First-principles data

| crystal | case | method | remark | result |
|---|---|---|---|---|
| Al_2 cluster on a 1T-HfS2 monolayer | lowest-energy 3D or upright configuration | r2SCAN+rVV10 | - | minimum Al-Al interatomic distance in the cluster 2.78 Å; shortest distance to a surface S atom 2.36 Å; Σq_Bader over the cluster atoms 1.73 e; total Hirshfeld spin moment of the cluster 0.0 μ_B; adhesion energy from a single-point free-cluster reference at the supported geometry (positive if bound) 2.46 eV |
| Al_5/RuAl(110) (clean surface) | most stable flat-lying geometry | GGA-PBEsol | - | minimum Al-Al interatomic distance in the cluster 2.61 Å; shortest distance to a surface Ru atom 2.38 Å; Σq_Bader over the cluster atoms 4.39 e; total Hirshfeld spin moment of the cluster 0.0 μ_B; adhesion energy from a single-point free-cluster reference at the supported geometry (positive if bound) 15.23 eV |
| Al_3/RuO2(110) (clean surface) | lowest-energy 3D or upright configuration | GGA-PBEsol | the slab's magnetism may be an artefact | minimum Al-Al interatomic distance in the cluster 2.49 Å; shortest distance to a surface O atom 1.74 Å; total Hirshfeld spin moment of the cluster 0.0 μ_B; adhesion energy from a single-point free-cluster reference at the supported geometry (positive if bound) 8.88 eV |